Cs1 O8 P2 Ta1 (No. 12) was studied in DFT (r2SCAN), where its electron effective mass equals 1.50 m_0.
Ca1 Mg3 N6 Ta2 (No. 12) was studied in DFT (r2SCAN), where its electron effective mass equals 0.41 m_0.
Ba1 La2 N4 Ti1 (No. 63) was studied in DFT (r2SCAN), where its electron effective mass equals 0.55 m_0.
Br6 Cl2 Pb1 Sr3 (No. 12) was studied in r2SCAN+rVV10, where its electron effective mass equals 0.96 m_0.
Within DFT (r2SCAN), PbZnIn2O6 (R3) is found to have an electron effective mass of 0.17 m_0.
Within r2SCAN+rVV10, K2InAlSe4 (I-4) is found to have an electron effective mass of 0.32 m_0.
Within r2SCAN+rVV10, SeF₄ (selenium tetrafluoride) (No. 19) is found to have an electron effective mass of 3.00 m_0.
As1 Ba3 Cl1 O1 (No. 11) was studied in r2SCAN+rVV10, where its electron effective mass equals 0.70 m_0.
As1 K1 O5 V1 (No. 33) was studied in r2SCAN+U, where its electron effective mass equals 5.30 m_0.
NbAsO4 (P-1) was studied in r2SCAN+rVV10, where its electron effective mass equals 2.30 m_0.
As4 Cd1 In2 Si1 (No. 121) was studied in r2SCAN+rVV10, where its electron effective mass equals 0.06 m_0.
Within DFT (r2SCAN), Cu3 F4 H2 O2 (No. 14) is found to have an electron effective mass of 13.00 m_0.
Within DFT (r2SCAN), orthorhombic CuTa2O6 (Pmmm) is found to have an electron effective mass of 1.30 m_0.
Within r2SCAN+rVV10, F7 Pb1 Sb1 (No. 2) is found to have an electron effective mass of 1.10 m_0.
Within r2SCAN+U+rVV10, F1 H1 Ni1 O1 (No. 160) is found to have an electron effective mass of 1.80 m_0.
MgNiSiO4 (Pnma) was studied in r2SCAN+U, where its electron effective mass equals 15.00 m_0.
Within DFT (r2SCAN), Ga10 Ge1 O20 Sr3 (No. 12) is found to have an electron effective mass of 0.34 m_0.
Fe3 Mg2 Mo5 O30 Sr10 (No. 2) was studied in r2SCAN+U, where its electron effective mass equals 3.70 m_0.
As1 O3 Y1 (No. 160) was studied in DFT (r2SCAN), where its electron effective mass equals 0.93 m_0.
Within DFT (r2SCAN), perovskite MgCoH₃ is found to have an electron effective mass of 1.50 m_0.
Within DFT (r2SCAN), H7 Na3 Os1 (No. 136) is found to have an electron effective mass of 0.81 m_0.
Ba5 N6 Si2 (No. 12) was studied in DFT (r2SCAN), where its electron effective mass equals 0.78 m_0.
C₈H₆Br₂O (No. 19) was studied in r2SCAN+rVV10, where its electron effective mass equals 7.20 m_0.
Within r2SCAN+rVV10, Eu2 I2 Te1 (No. 164) is found to have an electron effective mass of 0.42 m_0.